DFT results

DFT-r2SCAN gives Ba2PbSn3O9 (P4/mmm) (at 5 GPa) a volume per atom of 13.6 Å^3/atom.